crystal	space group	case	theory	remark	result
Ru	P6₃/mmc	pure shear stress on the (112̄2) plane in the [112̄3̄] direction	DFT (r2SCAN)	-	energy increase ΔE relative to the unsheared crystal at 19.2% shear strain 260.6 meV atom⁻¹; energy increase ΔE relative to the unsheared crystal at 21% shear strain 292.3 meV atom⁻¹
bare a-InGaZnO₄	-	Cl atom (bonded to Ga of the surface) of reacted Si2Cl6 (split into Cl5Si2 (on O and Zn) and Cl (on Ga)), θ = 0.86 nm⁻²	PBEsol ΔSCF on r²SCAN+rVV10 geometries	its lab check passed, but had no case like this; one small patch, and a learned potential made the glass; other products may be lower	Cl 2p3/2 binding energy (referenced to the vacuum level of the adsorbate-free surface, calibrated to one measured line) 204.64 eV
α-cristobalite SiO2(101) with 4.9 single silanols per nm²	-	C atom (in C2F4; bonded to 2 F and C, and to Si of the surface) of reacted C2F4 (turned into C2HF4O (with OH from the slab, on Si)), coverage 0.61 per nm²	r²SCAN ΔSCF on r²SCAN+rVV10 geometries	its lab check passed, but had no case like this; other products may be lower	C 1s binding energy (referenced to the vacuum level of the adsorbate-free surface, calibrated to one measured line) 294.80 eV
gaseous Si(NSi2H6)⁻	-	triplet, anion of: (disilylamido)silicon	r²SCAN-D4//ωB97X-D3(BJ)	the singlet is spin-contaminated, so the true gap is probably about twice this	ΔE_elec(singlet − triplet) 0.15 eV
α-Al2O3	R-3c	Sb on Al's site, net spin 0 μB at charge 0 and 1 μB at charge -1	DFT (r2SCAN)	from an extrapolated curve; such values missed their lab check	relaxation energy in charge state -1, from the equilibrium geometry of charge state 0 1.87 eV; Huang–Rhys factor on the q = -1 potential energy surface, starting from the q = 0 structure 58
ordered Hf₀.₅Zr₀.₅O₂	Pc	substitutional Pt impurity at the Hf site, net magnetization 0 μB (q = -2), 1 μB (q = -3), metastable geometry for q = -3	DFT (r2SCAN)	one charge is never the lowest (negative U); such energies were too low in their lab check	E_abs for electron photoemission to the conduction band from q = -3 (vertical) 1.85 eV
m-HfO₂	-	complex of a substitutional C impurity at the O site and a substitutional Nb impurity at the Hf site, defect charge +2, O site with CN = 3, C1 point symmetry	DFT (r2SCAN)	-	C-O bond distance at the defect site 1.415 Å; total magnetic moment (spin contribution) 1 Bohr magnetons
[Zr(O₂)(H₂O)₆]2+ in water	-	distorted dodecahedral, singlet, ligand bound by 2 O; ligand, in any protonation state: peroxide	B3LYP-D4/C-PCM with no outer waters	-	highest ν_harm 3835 1/cm
the gas-phase dissociation Rh(Me-amd)(C2H4)2 → Rh(Me-amd)(C2H4) + C2H4	-	Me-amd: N,N'-dimethylacetamidinato	ωB97M-V//ωB97X-D3(BJ)	not checked against measurements	BDE at 0 K 1.48 eV
interstitial H near the a-SiO₂/a-InGaZnO₄ interface	-	z = 0.6 Å into a-SiO₂ (z = 0 at interface 2), nearest bonded atoms 1 O at q = +1, 1 In and 1 Zn at q = -1	TASK	one site in one model; one charge is only metastable; includes a wider rearrangement of the stack; its depth differs with its charge; the same calculation in HSE06 missed its lab check	(+1/-1) charge transition level above the VBM of amorphous InGaZnO₄ 2.68 eV
diamond cubic Si	Fd-3m	interstitial Zr, charge 0, spin 1, about C3v symmetry, nucleus: Si with 4 Si at 2.31 to 2.49 Å and 1 Zr at 2.48 Å, 2.48 Å from the atom with the most spin	hybrid DFT (HSE06)	the ground state is unsure; not fully relaxed; the isotropic part lacks core polarization	²⁹Si isotropic hyperfine coupling constant 10.8 MHz; anisotropic ²⁹Si hyperfine constant b (A∥ = a + 2b) -0.41 MHz
excess Ni atom in non-crystalline Al₂O₃	-	charge state q = 0, arithmetic mean over cells	DFT (r2SCAN)	a learned potential made the glass	Bader charge on the nickel (Ni) atom at the migration transition state -0.04 e; saddle-point net spin moment for migration 0 Bohr magnetons; nearest-neighbour distance of Ni at the migration saddle point 1.92 Å; strain energy of the amorphous host at the migration saddle point 1.47 eV
the reaction CH3C(CH)CH3* → CH3C(C)CH3* + H* on Si-terminated TaSi2(10-12)	-	-	RPBE//rev-vdW-DF2	not checked against measurements	reaction energy at infinite separation of the adsorbed species 0.15 eV
substrate-free ZrO₂ film 5 cation layers thick, cut parallel to the (111) plane of the monoclinic P21/c crystal	-	ε∥ = +3% (biaxial), no surface passivation	one-shot HSE06 on r²SCAN+rVV10 orbitals and geometries	not checked against measurements; the k-mesh can miss a band edge	average ionization potential of the two surfaces 7.77 eV; EA (average of both surfaces) 2.36 eV; calculated band gap (counting any surface states) 5.41 eV
Cl substituting for Al at the Σ5 (210)[001] symmetric tilt grain boundary in L1_2-Al₃Sc	-	Al substitutional site, 0.6 Å off the boundary plane, 1 solute/1.12 nm²	DFT (r2SCAN)	not checked against measurements; the solute relaxes over 1 Å off that site	E_seg vs. substitutional solute in bulk Al₃Sc (E_seg < 0: segregation favored) -0.75 eV
dissociative electron capture by gaseous CoF₄ to give CoF₃⁻ and atomic fluorine	-	-	PBE0-D3(BJ)//ωB97X-D3(BJ)	not checked against measurements	thermodynamic threshold (T = 0 K) -1.92 eV
ZrN	Fm3̄m	unsupported Ø 0.44 nm nanowire with [111] axial orientation, made, Zr₅N₅ per period, 10 atoms in total	DFT (r2SCAN)	this method missed its lab check on elements' work functions; magnetic here, unlike the bulk, perhaps spuriously; counted from a Fermi level inside its gap	Φ 2.93 eV
a-InGaZnO (In:Ga:Zn = 2:1:1)	-	Ga atom (neighbours O at 1.82, 1.83, 1.86 and 1.92 Å; nearest metal Zn at 3.03 Å; 2.09 Å from the defect) at an O vacancy (charge +2; the missing O was bonded to 1 In, 2 Ga and 1 Zn; nearest metals Ga at 2.1 Å, Ga at 2.2 Å, In at 2.7 Å, Ga at 3.0 Å and Zn at 3.1 Å)	LAK on r²SCAN geometries	such values missed their lab check; a learned potential made the glass; includes a lasting rearrangement of the glass	⁷¹Ga NMR quadrupolar coupling parameter C_Q 12.1 MHz; EFG tensor asymmetry 0.55
a bilayer of H-MoSTe (Te-Mo-S from the bottom) on WSe2 sliding from AbA BaB to AbA CbC stacking	-	sites lettered from the bottom, anions in capitals, strained to a common lattice	r²SCAN+rVV10	not checked against measurements	Eb per unit area between layers stacked AbA BaB 22.53 meV/Å^2; barrier height ΔE for sliding out of the AbA BaB registry 33.19 meV per unit cell; areal energy barrier for lateral sliding out of the AbA BaB stacking order 3.467 meV/Å^2; sliding energy barrier from AbA CbC stacking 1.31 meV per unit cell; maximum interlayer shear stress τ_max (from AbA BaB stacking) 653 MPa
10-cation-layer free-standing (112̄0) slab of hexagonal wurtzite ZnO (P63mc)	-	ε∥ = -2% (biaxial), no surface passivation	r²SCAN+rVV10	this method missed its lab check	expansion (+) or contraction (−) of the 1–2 cation layer spacing relative to bulk (numbering starts at the outermost layer, both faces averaged) -15.3 %; expansion (+) or contraction (−) of the 2–3 cation layer spacing relative to bulk (numbering starts at the outermost layer, both faces averaged) 3.9 %; expansion (+) or contraction (−) of the 3–4 cation layer spacing relative to bulk (numbering starts at the outermost layer, both faces averaged) -1.6 %; expansion (+) or contraction (−) of the 4–5 cation layer spacing relative to bulk (numbering starts at the outermost layer, both faces averaged) 0.9 %; expansion (+) or contraction (−) of the 5–6 cation layer spacing relative to bulk (numbering starts at the outermost layer, both faces averaged) -0.6 %
*MoO₂Br₂ → *MoOBr₂ + *O on Mo(110) predosed with zinc to 14.3 atoms nm⁻²	-	simulation cell of 1.12 nm² in the surface plane	rev-vdW-DF2	this method missed its lab check on clean surfaces' barriers; DFT didn't follow the whole path	Ea from the adsorbed reactant 1.18 eV; Ea,app (from the gas-phase reactant) -0.14 eV; coverage-induced shift of the transition-state energy from its clean-surface value, both relative to the gas phase 4.94 eV
Ni	Fm3̄m	adsorbed O* on the (111) facet, hcp-bound O at the A step (2 Ni_edge, 1 Ni_terrace), unreconstructed (557) vicinal with 12.0 Å wide terraces, step coverage 1 O per 7.3 Å	RPBE on rescaled PBEsol geometries	-	O site moment, m(O) 0.2 Bohr magnetons
(314̄1) twin interface in TiB₂ (AlB₂ type)	-	-	RPBE	not checked against measurements	work of separation (W_sep) 4.22 J m-2
NH₂/NH-terminated a-Si₃N₄ with 6.9 HF/nm² adsorbed (rearranged structure)	-	lateral cell area of 1.16 nm²	r²SCAN+rVV10	a rebuilt layer, which a real surface needn't reach; from a provisional projection; one patch of a glass that a learned potential made	pre-modification ⟨ICOHP(Si–N)⟩ over unbroken backbonds of outward-displaced surface Si coordinated by 2 added F -7.85 eV; average ICOHP(Si–N) after modification over the back bonds that remain intact for a lifted surface Si bound to 2 added F -8.26 eV
the gas-phase dissociative electron attachment e⁻ + SiCl2(OH) → SiCl2⁻ + OH	-	-	CCSD(T)//ωB97X-D3(BJ)	not checked against measurements	thermodynamic threshold (T = 0 K) 2.38 eV
aqueous cleavage of the B-O bond of [B(OH)F2-OSiH3]⁻ (a cluster model of borosilicate glass) by HF with H3O⁺	-	3 further explicit waters, etchant at 1 mol/L, its parts already together, dissociative path	LC-ωPBE-D3(BJ)/SMD//B3LYP-D4	this method missed its lab check; no saddle was found, so a constrained structure stands in for it	Gibbs free energy of TS2 (B–F bond formation with H transfer) relative to the separated reactants at 25 °C 46.2 kJ/mol
amorphous In-Ga-Zn oxide (In:Ga:Zn = 1:3:6)	-	Zn atom (neighbours O at 1.92, 1.96 and 1.96 Å; nearest metal Zn at 3.02 Å; 1.78 Å from the defect) at an O vacancy (charge +1; the missing O was bonded to 1 Ga and 3 Zn; nearest metals Zn at 1.8 Å, Ga at 1.8 Å, Zn at 2.4 Å, Zn at 2.7 Å and Zn at 3.3 Å)	LAK on r²SCAN geometries	a learned potential made the glass; this form is never the stable one in HSE06	site-projected s spin magnetisation (PAW sphere) 0.017 electrons; spin-up minus spin-down p occupancy of the atom's PAW sphere 0.028 electrons; d-orbital spin population in the atom's PAW sphere 0.014 electrons
gaseous RuF3(NH2)	-	name: amidotrifluororuthenium	ωB97M-V//ωB97X-D3(BJ)	a ground state's spin is unsure; spin-contaminated	cation relaxation energy (E_relaxed − E_neutral geometry) -0.84 eV
interfacial Cu in the Mo(110)/SiO₂(0001) coincidence interface (crystalline SiO₂, α-quartz structure, O-terminated)	-	solute at the most compressed of the Mo sites, 1.19 nm² of interface per solute, matching 17:6 surface unit cells, rotated 4.7°, SiO₂ at -0.9% and -4.3% strain	DFT (r2SCAN)	not checked against measurements; an idealized interface, with no sites tried inside the SiO2; the partner has distorted	energy change on moving the solute from a substitutional site in bulk Mo to the segregation site -0.61 eV
β-Ga₂O₃	C2/m	complex of a substitutional N impurity at the O site and a missing O atom, charge +1, on the Ga site with 4 O at 1.84 to 1.87 Å, the O site with 4 Ga at 1.87 to 2.08 Å and the O site with 4 Ga at 1.87 to 2.08 Å, atom: Ga with 4 O at 1.87 to 2.17 Å and 1 N at 1.94 Å, 1.9 Å from the defect	HSE06 ΔSCF on r²SCAN geometries	such values missed their lab check, which had only other elements	Ga 2p core-level shift relative to the same site in the perfect crystal 0.19 eV; Ga 2p XPS chemical shift vs. the mean of all gallium sites in the defect-free crystal 0.15 eV
zincblende InAs	F4̄3m	substitutional F impurity at the As site, charge state +2, off-center F, free-carrier scattering neglected, defect concentration 1×10²⁰ cm⁻³	HSE06 (partly with r²SCAN force constants) + T-matrix and Boltzmann transport	the same calculation in r2SCAN missed its lab check on dopants that give free carriers	κ_lat at 300 K with the defects modeled as pure mass disorder 24.7 W m⁻¹ K⁻¹
gaseous GeMe2I2⁺	-	doublet, rearranged, cation of: diiododimethylgermane	ωB97X-D3(BJ)	-	vibrational zero-point energy 2.061 eV